{"formula": "amorphous SiO2 with 4.1 OH per nm²", "case": "reaction O-H* + Si(NCO)4 → O-Si(NCO)3* + HNCO at a full inhibitor layer of (dimethylamino)trimethylsilane (bound by SiMe3(NMe2) + H* → SiC3H9* + C2H7N; 2.8 per nm²), less one molecule per cell,, 1.45 nm² cell", "xc": "ωB97M-V//r2SCAN+rVV10", "remark": "not checked against measurements; one patch of a glass that a learned potential made; the slab has a lower form", "apparent activation energy relative to the separated reactants [eV]": 0.80, "activation barrier from the adsorbed state [eV]": 1.77, "TS energy on the inhibited surface relative to that on the uninhibited surface, each at its best site [eV]": 0.42, "energy of the adsorbed products relative to the separated reactants [eV]": -0.97, "overall reaction energy, separated reactants to separated products [eV]": -0.51}
{"formula": "Si(100)-(2×1), with one H on each dimer atom, carrying the product of Si-H* + Ru(tmm)(CO)3 → Si-Ru(CO)3(tmm·H)*", "case": "reaction Ru(CO)3(tmm·H)* + H2 → Ru(CO)2(tmm·H)(H2)* + CO, 1.18 nm² cell, gas at 10 Pa", "xc": "transition-state theory on optB88-vdW//r2SCAN+rVV10", "remark": "not checked against measurements; from a constrained structure, not a true saddle; the precursor's own reaction is doubtful; with estimated vibrations", "base-10 logarithm of the per-site net rate in s⁻¹ at 150 °C, assuming no competing reactions": -12.2, "base-10 logarithm of the per-site net rate in s⁻¹ at 250 °C, assuming no competing reactions": -9.2, "base-10 logarithm of the per-site net rate in s⁻¹ at 350 °C, assuming no competing reactions": -7.2, "base-10 logarithm of the per-site net rate in s⁻¹ at 450 °C, assuming no competing reactions": -5.7}
{"formula": "bare tungsten(110)", "case": "MoCl5 adsorbed on a full inhibitor layer of CF3C2H4SH (bound by CF3C2H4SH → C3H4SF3* + ½ H2; 6.1 per nm²), lateral cell area 1.48 nm², under 10 Pa of gas", "xc": "transition-state theory on rev-vdW-DF2//r2SCAN+rVV10", "remark": "not checked against measurements; with estimated vibrations", "log10 of the equilibrium fractional coverage by the intact molecule at 400 °C, ignoring reactions": -11.7}
{"formula": "bare molybdenum(110)", "case": "AlCl3 adsorbed on a full inhibitor layer of (dimethylamino)trimethylsilane (bound by SiMe3(NMe2) → SiC5H14N* + ½ H2; 2.0 per nm²), less one molecule per cell,, simulation cell cross-section 1.54 nm²", "xc": "rev-vdW-DF2//r2SCAN+rVV10", "remark": "not checked against measurements", "adsorption energy for molecular (undissociated) adsorption, negative if favorable [eV]": -2.89}
{"formula": "amorphous HfO2 with 6.7 OH per nm²", "case": "reaction [C6H5FN]* + HfCl4 → Cl* + [C6H5FN]HfCl3 at a full inhibitor layer of FC6H4NH2 (bound by FC6H4NH2 + OH* → C6H5NF* + H2O; 3.3 per nm²), less one molecule per cell,, 1.19 nm² cell", "xc": "ωB97M-V//r2SCAN+rVV10", "remark": "not checked against measurements; from a constrained structure, not a true saddle; one patch of a glass that a learned potential made", "apparent activation energy relative to the separated reactants [eV]": -1.31, "activation barrier from the adsorbed state [eV]": 1.72}
{"formula": "bare ruthenium(0001)", "case": "reaction [C4H10O3Si]H* + HfCp(NMe2)3 → [C4H10O3Si]Hf(C5H5)(NMe2)2* + HNMe2 (HfCp(NMe2)3 = (cyclopentadienyl)tris(dimethylamido)hafnium) at a full inhibitor layer of butyltrihydroxysilane (bound by Si(nBu)(OH)3 → SiC4H11O3* + ½ H2; 5.1 per nm²), less one molecule per cell,, lateral cell area 1.57 nm², under 10 Pa of gas", "xc": "transition-state theory on rev-vdW-DF2//r2SCAN+rVV10", "remark": "not checked against measurements; a product has no bond to the surface, and might desorb; an unconfirmed saddle; the reference layer relaxed to a lower form; with estimated vibrations", "log10 of the rate constant of the reverse reaction in s⁻¹ at 250 °C": 7.9}
{"formula": "bare copper(111)", "case": "reaction RuCpEt(CO)2 → Ru(C5H5)Et(CO)* + CO* (RuCpEt(CO)2 = dicarbonyl(cyclopentadienyl)(ethyl)ruthenium) at a full inhibitor layer of butanethiol (bound by BuSH → C4H9S* + ½ H2; 6.1 per nm²), less one molecule per cell,, lateral cell area 1.48 nm², under 10 Pa of gas", "xc": "transition-state theory on rev-vdW-DF2//r2SCAN+rVV10", "remark": "not checked against measurements; the product can fall back, so it assumes a further step that takes 1 s; with estimated vibrations", "base-10 logarithm of the per-site net rate in s⁻¹ at 150 °C, assuming no competing reactions": -43.9, "base-10 logarithm of the per-site net rate in s⁻¹ at 250 °C, assuming no competing reactions": -38.2, "base-10 logarithm of the per-site net rate in s⁻¹ at 350 °C, assuming no competing reactions": -34.3}
{"formula": "clean TiN(100)", "case": "reaction [C4H11Si]* + Ru(tmm)(CO)3 → [C4H11Si]Ru(tmm)(CO)2* + CO (Ru(tmm)(CO)3 = tricarbonyl(trimethylenemethane)ruthenium) at a full inhibitor layer of butylsilane (bound by SiH3(nBu) → SiC4H11* + ½ H2; 5.6 per nm²), lateral cell area 1.78 nm², under 10 Pa of gas", "xc": "transition-state theory on rev-vdW-DF2//r2SCAN+rVV10", "remark": "not checked against measurements; from a constrained structure, not a true saddle; its electronic state is in doubt; other bonds change too; the final products' energy is unknown; with estimated vibrations", "base-10 logarithm of the per-site net rate in s⁻¹ at 150 °C, assuming no competing reactions": -82.3, "base-10 logarithm of the per-site net rate in s⁻¹ at 250 °C, assuming no competing reactions": -67.0, "base-10 logarithm of the per-site net rate in s⁻¹ at 350 °C, assuming no competing reactions": -56.6}
{"formula": "amorphous Ta2O5 with 4.7 OH per nm²", "case": "reaction [C4H9S]* + MoCl5 → Cl* + [C4H9S]MoCl4 at a full inhibitor layer of butanethiol (bound by BuSH + OH* → C4H9S* + H2O; 3.1 per nm²), less one molecule per cell,, 1.27 nm² cell", "xc": "r2SCAN+rVV10", "remark": "one patch of a glass that a learned potential made; the slab has a lower form", "qB(reacting Ta, TS) from Bader charge analysis [e]": 2.90, "qB(reacting S, TS) from Bader charge analysis [e]": -0.42, "qB(reacting Mo, TS) from Bader charge analysis [e]": 1.95, "qB(reacting Cl, TS) from Bader charge analysis [e]": -0.62}
{"formula": "AlN(0001), with NH2 on three in four of the top Al atoms and NH3 on the rest, carrying the product of Ru(C6H6)(chd) → Ru(C6H6)* + chd", "case": "H2 adsorbed, simulation cell cross-section 1.00 nm²", "xc": "r2SCAN+rVV10", "remark": "not checked against measurements; its electronic state is in doubt; the polar slab has an unscreened field; the precursor's own reaction is doubtful; the reference surface relaxed to a lower form", "adsorption energy for molecular (undissociated) adsorption, negative if favorable [eV]": -0.07}
{"formula": "bare iridium(111)", "case": "MoF6 adsorbed, simulation cell cross-section 1.02 nm²", "xc": "RPBE//r2SCAN+rVV10", "remark": "not checked against measurements; the adsorbed molecule has a nearly broken bond", "adsorption energy for molecular (undissociated) adsorption, negative if favorable [eV]": 1.12}
{"formula": "amorphous Al₂O₃ with 7.2 OH per 100 Å² of surface", "case": "reaction O-H* + MoO2(acac)2 → O-MoO2(acac)* + Hacac (MoO2(acac)2 = bis(acetylacetonato)dioxomolybdenum) at a full inhibitor layer of (dimethylamino)trimethylsilane (bound by SiMe3(NMe2) + H* → SiC3H9* + C2H7N; 2.7 per nm²), less one molecule per cell,, simulation cell cross-section 1.11 nm²", "xc": "r2SCAN+rVV10", "remark": "one patch of a glass that a learned potential made; the slab has a lower form", "qB(reacting H, TS) from Bader charge analysis [e]": 0.56, "qB(reacting Mo, TS) from Bader charge analysis [e]": 2.77}
{"formula": "amorphous MoO₃ with an OH density of 4.1 nm⁻², as a model of native Mo oxide", "case": "reaction Ru(EtCp)2 → C14H17Ru* + H* (by C-H scission; Ru(EtCp)2 = bis(ethylcyclopentadienyl)ruthenium) at a full inhibitor layer of ethanol (bound by EtOH + OH* → C2H5O* + H2O; 3.4 per nm²), less one molecule per cell,, lateral cell area 1.46 nm², under 10 Pa of gas", "xc": "transition-state theory on rev-vdW-DF2//r2SCAN+rVV10", "remark": "not checked against measurements; from a constrained structure, not a true saddle; its electronic state is in doubt; one patch of a glass that a learned potential made; with estimated vibrations", "log10 of the rate constant of the reverse reaction in s⁻¹ at 250 °C": 0.7}
{"formula": "hydroxylated (0001) face of hexagonal La₂O₃ at an areal OH density of 10.0 nm⁻²", "case": "reaction O-H* + Ru(EtCp)2 → O-Ru(EtCp)* + EtCpH (Ru(EtCp)2 = bis(ethylcyclopentadienyl)ruthenium) at a full inhibitor layer of butanethiol (bound by BuSH + OH* → C4H9S* + H2O; 5.8 per nm²), less one molecule per cell,, simulation cell cross-section 1.20 nm²", "xc": "optB88-vdW//r2SCAN+rVV10", "remark": "not checked against measurements; from a constrained structure, not a true saddle; the slab has a lower form; the surface has many forms, and lower ones may exist", "apparent activation energy relative to the separated reactants [eV]": 6.11, "activation barrier from the adsorbed state [eV]": 7.19, "TS energy on the inhibited surface relative to that on the uninhibited surface, each at its best site [eV]": 5.03}
{"formula": "amorphous Si3N4 with 4.3 NH2 and 4.3 NH per nm²", "case": "reaction Ru(tmm)(CO)3 → Ru(tmm)(CO)2* + CO (Ru(tmm)(CO)3 = tricarbonyl(trimethylenemethane)ruthenium) at a full inhibitor layer of octylphosphonic acid (bound by OctPO3H2 + NH2* → PC8H18O3* + NH3; 4.3 per nm²), less one molecule per cell,, 1.16 nm² cell, gas at 10 Pa", "xc": "transition-state theory on r2SCAN+rVV10", "remark": "not checked against measurements; a lower path may exist; a structure isn't fully relaxed; energies may be too low, as the slab itself rearranged; from a constrained structure, not a true saddle; its edge-sharing tetrahedra may be unusually reactive; one patch of a glass that a learned potential made; the reference layer relaxed to a lower form; the slab has a lower form; with estimated vibrations", "log10 of the prefactor of the reaction from the adsorbed state in s⁻¹ at 250 °C": 13.5, "log k (base 10, k in s⁻¹) for the surface reaction from the adsorbed state at 250 °C": -52.2}
{"formula": "bare platinum(111)", "case": "(ethylcyclopentadienyl)(pyrrolyl)ruthenium adsorbed, simulation cell cross-section 1.07 nm²", "xc": "r2SCAN+rVV10", "remark": "a lower, reacted state exists; its electronic state is in doubt", "d_min(N_molecule–Pt_surface) [Å]": 2.04, "Bader net charge of the adsorbate [e]": 0.24}
{"formula": "OH-terminated disordered RuO₂ layer on Ru(0001) at 3.8 OH/nm², modelling native ruthenium oxide", "case": "reaction Ru(acac)3 → C15H20O6Ru* + H* (by C-H scission; Ru(acac)3 = tris(acetylacetonato)ruthenium), lateral cell area 1.57 nm², under 10 Pa of gas", "xc": "transition-state theory on rev-vdW-DF2//r2SCAN+rVV10", "remark": "this method missed its lab check on sticking probabilities; a by-product's leaving isn't counted; a product has no bond to the surface, and might desorb; its electronic state is in doubt; one patch of a glass that a learned potential made; the product can fall back, so it assumes a further step that takes 1 s; with estimated vibrations", "base-10 logarithm of the per-site net rate in s⁻¹ at 150 °C, assuming no competing reactions": -8.4, "base-10 logarithm of the per-site net rate in s⁻¹ at 250 °C, assuming no competing reactions": -10.2, "base-10 logarithm of the per-site net rate in s⁻¹ at 350 °C, assuming no competing reactions": -11.3, "base-10 logarithm of the per-site net rate in s⁻¹ at 450 °C, assuming no competing reactions": -12.2}
{"formula": "Si0.5Ge0.5(100)-(2×1), with one H on each dimer atom", "case": "reaction Ge-H* + PH2(tBu) → Ge-PH2* + isobutane (PH2(tBu) = (tert-butyl)phosphine), 1.22 nm² cell, gas at 10 Pa", "xc": "transition-state theory on ωB97M-V//r2SCAN+rVV10", "remark": "r2SCAN+rVV10 missed its lab check on sticking probabilities; a lower path may exist; a structure isn't fully relaxed; its electronic state is in doubt; one random arrangement of the alloy; with estimated vibrations", "base-10 logarithm of the per-site net rate in s⁻¹ at 150 °C, assuming no competing reactions": -35.7, "base-10 logarithm of the per-site net rate in s⁻¹ at 250 °C, assuming no competing reactions": -28.9, "base-10 logarithm of the per-site net rate in s⁻¹ at 350 °C, assuming no competing reactions": -24.3, "base-10 logarithm of the per-site net rate in s⁻¹ at 450 °C, assuming no competing reactions": -20.9}
{"formula": "wurtzite-type CoO(0001) surface with a bridging OH coverage of 5.7 nm⁻² (model of the native oxide of Co)", "case": "reaction C3H9OSi* + H2O → C3H10OSi + OH* at a full inhibitor layer of (dimethylamino)trimethylsilane (bound by SiMe3(NMe2) + H* → SiC3H9* + C2H7N; 2.8 per nm²), simulation cell cross-section 1.40 nm²", "xc": "r2SCAN+rVV10", "O–Co bond length of the newly formed bond in the product [Å]": 2.20}
{"formula": "clean TiC(100)", "case": "reaction Hf(NMe2)4 → C8H23HfN4* + H* (by C-H scission; Hf(NMe2)4 = tetrakis(dimethylamido)hafnium), lateral cell area 1.21 nm², under 10 Pa of gas", "xc": "transition-state theory on optB88-vdW//r2SCAN+rVV10", "remark": "r2SCAN+rVV10 missed its lab check on sticking probabilities; the product can fall back, so it assumes a further step that takes 1 s", "base-10 logarithm of the per-site net rate in s⁻¹ at 150 °C, assuming no competing reactions": -6.8, "base-10 logarithm of the per-site net rate in s⁻¹ at 250 °C, assuming no competing reactions": -5.3, "base-10 logarithm of the per-site net rate in s⁻¹ at 350 °C, assuming no competing reactions": -4.6, "base-10 logarithm of the per-site net rate in s⁻¹ at 450 °C, assuming no competing reactions": -6.3}
{"formula": "clean c-TaN(100), distorted", "case": "reaction Ru(EtCp)(dmpd) → C14H19Ru* + H* (by C-H scission, with the H going to the surface's N; Ru(EtCp)(dmpd) = (2,4-dimethylpentadienyl)(ethylcyclopentadienyl)ruthenium), simulation cell cross-section 1.54 nm²", "xc": "optB88-vdW//r2SCAN+rVV10", "remark": "r2SCAN+rVV10 missed its lab check on barriers; a higher saddle may lie on the way; a structure isn't fully relaxed; crowded by its periodic images; its electronic state is in doubt; the adsorbed molecule has a nearly broken bond; the ideal slab's distortion is peculiar to this cell", "activation barrier from the adsorbed state [eV]": 1.80}
{"formula": "Ge(100)-(2×1), with one H on each dimer atom", "case": "reaction Si2H6 → SiH3* + SiH3*, 1.28 nm² cell, gas at 10 Pa", "xc": "transition-state theory on rev-vdW-DF2//r2SCAN+rVV10", "remark": "this method missed its lab check on sticking probabilities; a lower path may exist; the product can fall back, so it assumes a further step that takes 1 s; with estimated vibrations", "base-10 logarithm of the per-site net rate in s⁻¹ at 150 °C, assuming no competing reactions": -24.5, "base-10 logarithm of the per-site net rate in s⁻¹ at 250 °C, assuming no competing reactions": -22.0, "base-10 logarithm of the per-site net rate in s⁻¹ at 350 °C, assuming no competing reactions": -20.3, "base-10 logarithm of the per-site net rate in s⁻¹ at 450 °C, assuming no competing reactions": -19.0}